PBEsol on HSE06 geometries predicts that a substitutional iron impurity at the silicon site (Fe_Si) in zincblende GeSi (an ordered alloy, charge 0, spin 2, about C3v symmetry, nucleus: Fe with 4 Ge at 2.42 to 2.47 Å, part of the defect and with the most spin) (remark: transition-metal guests' couplings missed their lab check; not a gapped ground state in this method; the orbital term is left out, and may be large) has an isotropic component of the ⁵⁷Fe A tensor of -3.47 MHz and an anisotropic ⁵⁷Fe hyperfine coupling constant b (A∥ = a + 2b) of -1.02 MHz.

DD-r2SCAN gives the phosphorus-boron pair (P_Si–B_Si) in sinoite (disilicon dinitride oxide) (in its lowest form at each charge) (remark: the pair may not be bound; not checked against measurements) a lowest principal elastic dipole moment at charge -2 and E_F = E_v (positive sign: defect expands the lattice) of -8.8 eV, an intermediate principal value of the elastic dipole tensor (positive = expansive) for charge state -2, Fermi level at the VBM of 1.3 eV and an elastic dipole tensor, max. principal value (q = -2, E_F at VBM, > 0 for expansion) of 8.5 eV.

rev-vdW-DF2 predicts that the reaction HCOOH* → CHOH* + O* on Ru(10-15) precovered with 0.6 p-cymene per nm² (1.69 nm² cell, cymene: p-cymene) (remark: this method missed its lab check on clean surfaces' barriers; the barrier may be far too high, as the path may not begin at the reactant's lowest pose; the search may have missed a lower arrangement of the layer; the clean surface was searched harder than the layer; the clean surface's value is doubtful; the clean surface's cell may differ in width) has an E_TS(covered) − E_TS(clean), both relative to the gas phase of 0.07 eV.

r2SCAN+rVV10 gives the band of the O-H stretch of hydrogen-bonded OH bonded to Hf and Si (one mode per cell) at the reacting site after the step O-HfCl3* + H2O2 → O-HfCl2(OOH)* + HCl (earlier: HfCl4 binds at O-H and loses Cl as HCl) on α-cristobalite SiO2(101) with 4.9 single silanols per nm² (1.6 nm² cell) (remark: not checked against measurements; the product may have lower forms) an integrated IR absorption intensity per cell, polarised along the surface normal of 14 km/mol.

r2SCAN+rVV10 predicts that a surface O atom (bonded to 2 Ta, and to Ta of the adsorbate; 1.9 Å below the adsorbate-free surface's top heavy atom) beside the adsorbed product of the step O-Ta(NMe2)4* + H2O → O-Ta(NMe2)3(OH)* + HNMe2 (earlier: Ta(NMe2)5 binds at O-H and loses NMe2 as HNMe2) on amorphous Ta2O5 bearing 4.7 OH groups per square nanometer (coverage 0.79 per nm²) (remark: one small patch, and a learned potential made the glass; the surface is metastable, as it has a lower form; the product may have lower forms) has a smallest bonded O–Ta distance of 1.99 angstrom, a d_max(O–Ta) of 2.14 angstrom and an interatomic distance of the O-Ta bond (substrate to adsorbate) of 2.07 angstrom.

binary-encounter-Bethe (BEB) theory on Hartree-Fock orbitals with an ωB97M-V threshold gives gaseous Ti(OMe)4(AsH3) (name: (arsine)tetramethoxotitanium) (remark: not checked against measurements) a total electron ionization cross section at 10 eV of 0.0734 Å², a total electron ionization cross section at 12 eV of 0.542 Å², a total electron ionization cross section at 15 eV of 2.73 Å², a total electron ionization cross section at 20 eV of 7.66 Å², a total electron ionization cross section at 30 eV of 15.7 Å² and a total electron ionization cross section at 50 eV of 22.7 Å².

DFT (r2SCAN) gives H interstitial defect in the vicinity of the orthorhombic HfO2(100)/a-SiO2 interface (4.0 Å into the orthorhombic HfO2 from interface 2, bonded to 1 O at charge +1, bonded to 3 Hf at charge -2, Fermi level at the VBM of orthorhombic HfO2, against H2 molecules) (remark: one site in one model; not checked against measurements) a formation energy of the +1 charge state of -1.89 eV and a formation energy of the -1 charge state of 4.03 eV.

r2SCAN on HSE06 geometries predicts that Mg on Hf's site next to S on O's site in monoclinic HfO2 (P21/c) (charge +1, spin 1/2, on the O site with 3 Hf at a mean 2.08 Å, about C1 symmetry, nucleus: O with 3 Hf at 2.06 to 2.16 Å, 2.57 Å from the atom with the most spin) (remark: this charge is never the stable one; in a test radical the isotropic part was over 25% off the all-electron value) has a ¹⁷O isotropic hyperfine coupling constant of -30.8 MHz and an A_dip(¹⁷O) (A∥ = A_iso + 2A_dip) of -15.2 MHz.

PBEsol on HSE06 geometries gives the germanium-fluorine pair (Ge_Al–F_O) in alpha-alumina (charge +1, spin 1/2, about C1 symmetry, nucleus: Ge with 5 O at 1.88 to 2.13 Å, part of the defect and with the most spin) (remark: this charge is never the stable one; the isotropic part lacks core polarization) an isotropic ⁷³Ge hyperfine constant of -1171 MHz and a b(⁷³Ge) (hyperfine tensor with A∥ = a + 2b) of -9.80 MHz.

PBEsol on r2SCAN geometries gives the recoil ejection of SiF(NH2) from the surface of β-Si3N4(0001) with 6.0 NH2 and 6.0 NH per nm², then modified (added HF: 0.7 per nm²) (kick along the outward normal to the group SiF(NH2) as a whole, which has 2 Si-N bonds to the surface and whose Si lies 1.57 Å below the highest atom, 1.50 nm² cell at 0 K) (remark: not checked against measurements) a ΔE for removal of neutral SiF(NH2) to infinity (all atoms frozen) of 8.73 eV.

harmonic transition-state theory on RPBE//rev-vdW-DF2 predicts that the reaction Si2H6* → SiH3SiH2* + H* on Si-terminated CoSi2(111) precovered with 0.7 iPr-dad per nm² (1.49 nm² cell, iPr-dad: 1,4-diisopropyl-1,4-diazabutadiene) (remark: the reactant is unbound in this method, so this means little) has a 200 °C forward rate constant, log10(k/s⁻¹) of 6.2, a 300 °C forward rate constant, log10(k/s⁻¹) of 7.2 and a 400 °C forward rate constant, log10(k/s⁻¹) of 7.9.

LAK on r2SCAN geometries predicts that an O atom (neighbours Ga at 1.85 Å (which has 4 O), In at 2.09 Å (5 O), In at 2.14 Å (4 O); 2.57 Å from the defect) at an O vacancy (charge +2; the missing O was bonded to 3 In; nearest metals In at 2.2 Å, In at 2.4 Å, In at 2.7 Å, Ga at 2.8 Å and Zn at 3.3 Å) in a-In–Ga–Zn–O with cation ratio In:Ga:Zn = 2:3:1 (remark: such values missed their lab check; a learned potential made the glass) has a nuclear quadrupole coupling constant C_Q of ¹⁷O of 5.85 MHz and a quadrupole asymmetry parameter η of 0.46.

PBE0-D3(BJ) on r2SCAN+rVV10 geometries predicts that the reaction Si-Si + HCl → Si-Cl + H-Si of one molecule with one Si-Si bond in silicon-rich hydrogenated amorphous silicon nitride (SiN:H) with 13% H (modelled as Si52N56H16) (lowest found in a search over such bonds) (remark: barely checked against measurements; the glass is a bond-switching model; probably about 0.2 eV too low, to judge by coupled cluster on molecules; the molecule may have easier ways to react; the attacked bond doesn't fully break; a higher saddle may lie on the way) has a barrier height ΔE‡ relative to the infinitely separated molecule and glass of 0.78 eV.

HSE06 on r2SCAN+rVV10 geometries gives the tetragonal (P42/nmc) phase of HfO2 doped with Pr on 12.5% of cation sites, with 3.12% of the O sites vacant for charge compensation (stress-free, one quasi-random Hf28Pr4O62 cell) (remark: not checked against measurements; the tetragonal cell is distorted, and is tetragonal only on average; 4f levels left out) a theoretical electronic band gap (counting any defect levels) of 5.8 eV.

ωB97X-D3(BJ) gives gaseous Re(SiH3)Cl4 a net dipole moment of 1.48 D.

optB88-vdW//rev-vdW-DF2 predicts that CO on IrSi(011) (axes b < a < c), Si termination, precovered with 15.3 Si per nm² (1.57 nm² cell) (remark: the same calculation in rev-vdW-DF2 missed its lab check on clean surfaces; the surface itself rearranges; the layer is metastable) has an E_ad (negative = bound) of -1.13 eV and a change in E_ads with respect to the pristine surface (positive = less strongly bound) of 0.31 eV.